gas-phase protolysis Ir(cod)Cp + HI → Ir(cod)I + CpH, cod: 1,5-cyclooctadiene by ωB97X-D3(BJ) → distance between the newly bonded Ir and I atoms in the first product 2.57 Å, MBO(Ir–I) for the new bond in the first product 0.88, Ir Hirshfeld charge (first product) 0.19 e, d(H–C) of the new bond in the second product 1.11 Å, Mayer bond order of the new H-C bond in the second product 0.92